{"compound": "B2O3 (boric oxide)", "space_group": "I-42d, tetragonal", "method": "PBE", "mass per unit volume [g/cm^3]": 1.04, "decomposition energy (negative if stable) [meV/atom]": 18, "energy of cohesion [eV/atom]": 6.74, "experiment": "B2O3 (amorphous, vitreous): density = 1.81 g/cm³; B2O3 (phase not stated): cohesive energy = 6.467 eV per atom (heats of formation)"}